Si2H6 adsorbed on C49 TiSi2(021) with Si termination (a < c < b setting) by rev-vdW-DF2 → smallest bond length between Si of the adsorbate and Ti of the surface 3.17 Å, smallest bond length between H of the adsorbate and Ti of the surface 1.95 Å, longest Si-H bond length in the adsorbate 1.55 Å, intramolecular Si–Si bond length of the adsorbed species 2.35 Å